Computed values

cubic Pt₇Si in No. 225
functional: SCAN
N(E) within ~0.2 eV of EF: 0.954 states/eV per atom

Li2AgF3 in P-3m1, at 3 GPa
functional: r²SCANh
strong-absorption onset (α = 10 μm⁻¹): 5.271 eV
optical reflectivity at a wavelength of 589 nm: 6.244 %
589 nm refractive index: 1.666
589 nm extinction coefficient: 0.000
193 nm refractive index: 1.785
193 nm extinction coefficient: 0.618